Simulation summary

Co3PtAl4 [R3] was studied in PBEsol+SOC (remark: doubtful: it includes the strain energy of another functional's geometry), where its energy relative to the composition-weighted average of PtAl and CoAl in their P213 forms equals 12.66 meV atom⁻¹.